Calculations on rhombohedral Ba2TlNbO6 (space group #148) (+1.6% [0001] uniaxial strain, lateral dimensions fixed) with TASK yield an average electron effective mass of 0.32 m_e.
Calculations on monoclinic KCN5O2 (space group #9) ((001)-plane biaxial strain: -0.5%) with PBEsol (remark: doubtful) yield an average electron effective mass of 5.53 m_e.
With rev-vdW-DF2, we obtain for monoclinic ZrSn2S4Se2 (space group #12) (remark: doubtful: the gap is so narrow that the bands may be inverted) an average electron effective mass of 0.80 m_e.
With MS-PBEl, we obtain for CdI2-type stannic selenide ((10-10)-plane biaxial strain: +1.5%) an average electron effective mass of 0.41 m_e. Measurements on unstrained SnSe2 (trigonal, P-3m1) find an electron mass of 0.4 m_e.
With rVV10, we obtain for triclinic C10H6Cl2N2S2 (space group #2) (under 2 GPa pressure) an average electron effective mass of 0.76 m_e.
Calculations on trigonal SnPtS4 (space group #156) with LDA yield an average electron effective mass of 0.53 m_e.
Calculations on ScIn5B2N8 (space group P3m1) with HSE06 yield an average electron effective mass of 0.18 m_e.
With PBEsol, we obtain for monoclinic Zn6SSe2Te3 (space group #6) ((001)-plane biaxial strain: +3%) an average electron effective mass of 0.09 m_e.
With PBEsol, we obtain for tetragonal Cs2ZnGeSe4 (space group #125) an average electron effective mass of 0.54 m_e.
With HSE06, we obtain for rhombohedral caesium hexafluoroosmate(V) (space group #166) (remark: doubtful) an average electron effective mass of 6.05 m_e.
With rVV10, we obtain for triclinic C4H5BrN2O (space group #2) (under 3 GPa pressure) an average electron effective mass of 2.40 m_e.
Calculations on monoclinic K3Ag2AuAs2 (space group #13) with PBEsol yield an average electron effective mass of 0.22 m_e.
With TM, we obtain for tetragonal Tl2SeCl4Br2 (space group #139) ((001)-plane biaxial strain: +1.5%) an average electron effective mass of 0.55 m_e.
Calculations on monoclinic tristrontium tungstate (space group #12) ((010) biaxial strain, ε_∥ = +2%, ε_⊥ = 0) with PBEsol yield an average electron effective mass of 0.94 m_e.
Calculations on chlorothiazide form I (C7H6ClN3O4S2) with LDA (remark: doubtful) yield an average electron effective mass of 5.08 m_e.
With PBEsol, we obtain for monoclinic PbZrTi2O7 (space group #11) (in the unit cell of PbHf2ZrO7) an average electron effective mass of 3.46 m_e.